DFT results

HSE06 hybrid DFT predicts that the sodium aluminum fluoride Na2AlF5 (space group Cmcm) (remark: with a line 82% as strong at 627 cm⁻¹) has a frequency of the strongest infrared line in HSE06 of 335 cm⁻¹.
HSE06 hybrid DFT predicts that the nickel manganese titanium oxide NiMnTiO4 (space group P4322) (remark: with a line 87% as strong at 549 cm⁻¹) has a frequency of the strongest infrared line in HSE06 of 294 cm⁻¹.
HSE06 hybrid DFT predicts that CuV2O6 (space group P-1) (remark: relaxed again to a volume 8% larger than its try's, with a line 87% as strong at 895 cm⁻¹) has a frequency of the strongest infrared line in HSE06 of 498 cm⁻¹.
HSE06 hybrid DFT gives Li2BaSnTe4 (space group I-42m) (remark: with a line 87% as strong at 280 cm⁻¹) a frequency of the strongest infrared line in HSE06 of 268 cm⁻¹.
HSE06 hybrid DFT gives La2CoMnO6 (lanthanum cobalt manganite) (space group C2/m) (remark: with a line 99% as strong at 555 cm⁻¹) a frequency of the strongest infrared line in HSE06 of 434 cm⁻¹.
HSE06 hybrid DFT predicts that SrCu2(SeO3)2Cl2 (space group P21) (remark: with a line 93% as strong at 723 cm⁻¹) has a frequency of the strongest infrared line in HSE06 of 688 cm⁻¹.
HSE06 hybrid DFT gives Mn3O2F4 (space group P42/mnm) (remark: with a line 91% as strong at 355 cm⁻¹) a frequency of the strongest infrared line in HSE06 of 618 cm⁻¹.
HSE06 hybrid DFT gives the barium gadolinium copper oxide Ba2GdCu3O6 (space group P4/mmm) (remark: with a line 84% as strong at 574 cm⁻¹) a frequency of the strongest infrared line in HSE06 of 336 cm⁻¹.
HSE06 hybrid DFT predicts that the manganese fluoride Mn7F16 (space group R-3) (remark: with a line 82% as strong at 362 cm⁻¹) has a frequency of the strongest infrared line in HSE06 of 598 cm⁻¹.
HSE06 hybrid DFT predicts that BaSrLaBiO6 (space group P-1) (remark: with a line 84% as strong at 296 cm⁻¹) has a frequency of the strongest infrared line in HSE06 of 521 cm⁻¹.
HSE06 hybrid DFT predicts that BiScO3 (bismuth scandate) (space group R3c) (remark: with a line 98% as strong at 285 cm⁻¹) has a frequency of the strongest infrared line in HSE06 of 343 cm⁻¹.
HSE06+D3 gives P4Se3 (tetraphosphorus triselenide) (space group Pnma) (remark: with a line 92% as strong at 328 cm⁻¹) a frequency of the strongest infrared line in HSE06 of 377 cm⁻¹.
HSE06 hybrid DFT gives the hafnium zirconium nitride Hf2ZrN4 (space group Pnma) a frequency of the strongest infrared line in HSE06 of 291 cm⁻¹, a strength of the strongest infrared line in HSE06 of 5703 km/mol per formula unit, a strength per volume of all the infrared lines in HSE06 of 188.83 km/mol per Å³, a share of the strongest infrared line in the strength of all, in HSE06 of 36 % and a highest vibration at Γ, without the longitudinal shift, in HSE06 of 754 cm⁻¹.
HSE06 hybrid DFT gives Sr2MnGe2O7 (space group P-421m) (remark: with a line 80% as strong at 721 cm⁻¹) a frequency of the strongest infrared line in HSE06 of 313 cm⁻¹.
HSE06 hybrid DFT gives NiSb2O6 (space group P42/mnm) (remark: with a line 99% as strong at 481 cm⁻¹) a frequency of the strongest infrared line in HSE06 of 668 cm⁻¹.
HSE06 hybrid DFT predicts that Cd5Te4S (space group R3m) (remark: with a line 85% as strong at 142 cm⁻¹) has a frequency of the strongest infrared line in HSE06 of 166 cm⁻¹.